First-principles data

Within r2SCAN+rVV10, monoclinic TaGaSeCl4 [C2, no. 5] (remark: without LO-TO splitting) is found to have a top zone-centre optical mode of 363 cm-1.
MoW3 [Immm] (+1% biaxial strain in the (010) plane) was studied in PBEsol (remark: without LO-TO splitting), where its top zone-centre optical mode equals 246 cm-1.
Within PBEsol, Nb3Au [Pm-3n] (+1% biaxial strain in the (110) plane, other dimensions held) (remark: without LO-TO splitting) is found to have a top zone-centre optical mode of 223 cm-1.
Within SevenNet-l3i5+D3(BJ) (machine-learned potential), LaFBrI [R3m] (remark: without LO-TO splitting) is found to have a top zone-centre optical mode of 261 cm-1.
orthorhombic CsCaCuSe2 [Cmme, no. 67] was studied in PET-OMat-S (machine-learned potential) (remark: without LO-TO splitting), where its top zone-centre optical mode equals 303 cm-1.
monoclinic ordered In0.25Ga0.75P [Pm, no. 6] (at 3 GPa) was studied in r2SCAN (remark: without LO-TO splitting), where its top zone-centre optical mode equals 402 cm-1.
Within PBEsol, tetragonal ordered Ca0.8Sr0.2O [I4/m, no. 87] (remark: without LO-TO splitting) is found to have a top zone-centre optical mode of 412 cm-1.
trigonal Sc5InN6 [P-3m1, no. 164] was studied in PBEsol (remark: without LO-TO splitting), where its top zone-centre optical mode equals 638 cm-1.
monoclinic W3Ni2 [C2/m, no. 12] was studied in r2SCAN (remark: without LO-TO splitting), where its top zone-centre optical mode equals 267 cm-1.
MgCaScIn [F-43m] was studied in AM05 (remark: without LO-TO splitting), where its top zone-centre optical mode equals 231 cm-1.
Within rVV10, HfPt2S5Se [P3m1] (remark: without LO-TO splitting) is found to have a top zone-centre optical mode of 317 cm-1.
orthorhombic SrYAuSTe2 [Cmcm, no. 63] (with the lattice vectors of SrLaAuSTe2) was studied in PBEsol (remark: without LO-TO splitting), where its top zone-centre optical mode equals 209 cm-1.